First-principles data

At the DD-PBE0 on HSE06 geometries level, a C–Zr defect pair (C_Si–Zr_Si) in quartz (silica) [No. 154] (charge -1, spin 1/2, about C1 symmetry, nucleus: Zr with 5 O at 1.94 to 2.13 Å, part of the defect, 3.04 Å from the atom with the most spin) (remark: a lower, rearranged state exists; the isotropic part is numerically unsure by about 3 MHz; the isotropic part lacks core polarization) shows an isotropic hyperfine parameter a for zirconium-91 of -30.4 MHz.